{"compound": "the reaction Co(tmeda)Cl2(g) + 3 SiH3CH3(g) → CoSi2(s) + tmeda(g) + SiCl2(g) + 3/2 C2H2(g) + 15/2 H2(g)", "system": "tmeda: tetramethylethylenediamine", "method": "RPBE//rev-vdW-DF2", "remark": "this method missed its lab check, putting depositions too far uphill", "reaction energy (electronic) [eV]": 4.99, "reaction free energy at 200 °C with each gas at 1 bar [eV]": 0.12, "reaction free energy at 300 °C with each gas at 1 bar [eV]": -0.69, "reaction free energy at 400 °C with each gas at 1 bar [eV]": -1.53}
{"compound": "terbium-doped HfO₂ in the polar Pca2_1 phase, Tb on 18.8% of cation sites with compensating V_O on 4.69% of O sites", "system": "cell and ions relaxed to zero stress, single Hf₂₆Tb₆O₆₁ SQS cell, single-domain state, 1 along the long axis, 3 along P measured from the fluorite phase", "method": "r2SCAN+rVV10", "remark": "not checked against measurements; the polar phase is strongly distorted", "C11 [GPa]": 370, "C22 [GPa]": 400, "C33 [GPa]": 386, "C23 [GPa]": 134, "C13 [GPa]": 120, "C12 [GPa]": 141}
{"compound": "rock salt ZnO with S on 2.08% of the anion sites", "system": "Zn₄₈O₄₇S cell at its equilibrium lattice parameters", "method": "r2SCAN", "remark": "the same calculation in r2SCAN+rVV10 missed its lab check", "total energy relative to the wurtzite structure [meV per formula unit]": 226.8}
{"compound": "hafnium zirconate (HfZrO₄)", "space_group": "Pc", "system": "La-La pair (La_Zr–La_Zr), polar orthorhombic phase, Hf and Zr in alternate (001) planes, charge -1, spin 1/2, about C1 symmetry, nucleus: O with 1 O at 2.06 Å, 2 Hf at 2.17 to 2.36 Å and 2 Zr at 2.23 to 2.27 Å, 2.06 Å from the atom with the most spin", "method": "r2SCAN on HSE06 geometries", "remark": "this charge is never the stable one", "e²qQ/h for ¹⁷O [MHz]": -5.87, "net spin within the atom's Voronoi cell [electrons]": 0.385}
{"compound": "adsorbed CH₃CCHCCH₃ on Al-terminated Ni₂Al₃(10-11)", "method": "rev-vdW-DF2", "remark": "this method missed its lab check", "formation energy ΔE_f with respect to gaseous CH₄ and H₂ [eV]": 3.72}
{"compound": "gaseous W(NH2)3Br2", "method": "ωB97M-V//ωB97X-D3(BJ)", "ground-state multiplicity": 2}
{"compound": "substitutional Sn on an Zn site near the amorphous Al₂O₃/amorphous InGaZn₄O₇ interface", "system": "at a depth of 0.3 Å in amorphous Al₂O₃ from interface 2, 3-fold coordinated by O", "method": "r2SCAN", "remark": "one site in one model; a metastable level in HSE06; the same calculation in HSE06 missed its lab check", "defect level (+2/+1) above E_V of a-InGaZn₄O₇ [eV]": 1.13, "defect level (+1/0) above E_V of a-InGaZn₄O₇ [eV]": 0.89}
{"compound": "a-In-Ga-O (cation ratio In:Ga = 1:5)", "system": "O atom (neighbours Ga at 1.93 Å (which has 4 O), Ga at 2.17 Å (6 O), In at 2.21 Å (6 O), In at 2.22 Å (5 O)), quenched, defect-free, sample ID 2, 1 eV broadening applied, energy calibrant: measured ZnO peak", "method": "r2SCAN with half a core hole", "remark": "such values missed their lab check; a learned potential made the glass", "O K-edge XANES onset energy at σ = 0.25 Mb [eV]": 532.08, "centroid energy of the O K-edge absorption spectrum between 528 and 548 eV [eV]": 538.53, "O K-edge XAS peak position (1st of 3 peaks) [eV]": 533.8, "energy of the 2nd of 3 peaks in the O K-edge XANES [eV]": 535.3, "E_peak (O K-edge absorption, peak 3 of 3) [eV]": 539.2}
{"compound": "(NH₂ + H)/AlN(10-10) (one Al-NH₂ bond per top Al, one N-H bond per top N)", "system": "C atom (in C2H8AlN2; bonded to 2 H, C and Al) of the adsorbed product of the step N-AlEt2* + N2H4 → N-AlEt(NHNH2)* + C2H6 (earlier: AlEt3 monomer binds at N-H and loses Et as C2H6), 1.08 nm⁻² coverage", "method": "PBEsol ΔSCF on r2SCAN+rVV10 geometries", "remark": "not checked against measurements; the product may have lower forms", "C 1s binding energy shift relative to C bonded to 2 H, C and Al in gas-phase triethylaluminum [eV]": -1.59}
{"compound": "bare Si0.5Ge0.5(100), with buckled dimers (p(2×2))", "system": "Zn atom (bonded to 2 C, and to Ge of the surface) of intact adsorbed ZnEt2, coverage 0.82 per nm²", "method": "r2SCAN ΔSCF on r2SCAN+rVV10 geometries", "remark": "its lab check passed, but had no case like this; one random arrangement of the alloy; its calibration, in a metal, may not carry over; at best metastable, as a reacted form is lower", "Zn 2p3/2 core-level binding energy (CLBE, from the surface's pre-adsorption vacuum level, aligned to one measured peak) [eV]": 1026.28}
{"compound": "cubic boron nitride (BN)", "space_group": "F-43m", "system": "Mn atom occupying a B lattice site", "method": "HSE06", "remark": "this method missed its lab check", "max. stable charge state q [e]": 2, "lowest stable charge state q [e]": -1}
{"compound": "hydroxylated m-ZrO₂(-111) (4.5 bridging OH nm⁻²)", "system": "reaction O-H* + SiH(NMe2)3 → O-SiH(NMe2)2* + HNMe2 (first ligand exchange), in-plane supercell area 1.33 nm²", "method": "RPBE//r2SCAN+rVV10", "remark": "r2SCAN+rVV10 missed its lab check on barriers", "energy of the transition state above the separated reactants [eV]": 1.57, "barrier of the reverse reaction, largest rise from a local minimum to a saddle point [eV]": 0.81}
{"compound": "amorphous In-Zn oxide (In:Zn = 1:2)", "system": "O atom (neighbours Zn at 1.89 Å (which has 3 O), Zn at 2.07 Å (4 O), In at 2.29 Å (6 O), In at 2.32 Å (5 O); 2.3 Å from the defect) at an O vacancy (charge 0; the missing O was bonded to 5 Zn; nearest metals Zn at 1.7 Å, Zn at 1.8 Å, Zn at 2.0 Å, Zn at 2.1 Å and Zn at 2.5 Å)", "method": "HSE06 on r2SCAN geometries", "remark": "such values missed their lab check; a learned potential made the glass; it may ionize in a larger cell", "¹⁷O quadrupole coupling constant (C_Q) [MHz]": 2.47, "quadrupolar asymmetry": 0.24}
{"compound": "Se-doped cubic BN (F-43m) with 3.12% of the N sites substituted (2.7×10²¹ cm⁻³)", "system": "periodically repeated neutral dopants, lattice constants fixed at the undoped r2SCAN values, no SOC", "method": "TASK on r2SCAN geometries", "remark": "not checked against measurements", "change in energy on doping of the lowest level arising from the conduction band edge splitting [eV]": -0.574, "fraction of conduction-band-edge spectral weight in the lowest of the split levels [%]": 32, "E(2nd-lowest split CBM level, doped) − E_CBM(undoped) [eV]": -0.113, "spectral weight of the second-lowest CBM-derived level [%]": 66}
{"compound": "a-HfO₂/a-InGaZnO₄ stack", "system": "O atom (bonded to 1 Ga at 1.85 Å and 2 In at 2.12 to 2.20 Å; 4.6 Å from the defect's centre; 4.6 Å into the amorphous InGaZnO4 from the interface) at an O vacancy (charge 0; 0.9 Å into the amorphous InGaZnO4 from the interface) in a stack", "method": "r2SCAN ΔSCF on HSE06 geometries", "remark": "atoms' shifts narrowly missed their lab check; one small model of the interface", "oxygen 1s binding energy minus its average over the interior of the amorphous InGaZnO₄ lacking the defect [eV]": -0.08}
{"compound": "gas-phase oxidative addition of HI to Ir(CH₂CHCH₂)(CO)₂ to form IrH(CH₂CHCH₂)I(CO)₂", "method": "ωB97X-D3(BJ)", "entropy change from separated reactants to the transition state on the singlet potential energy surface at 298 K and 1 bar [J/(mol K)]": -152.9, "ΔZPE‡ (singlet, relative to separated reactants) [kJ/mol]": 4.4}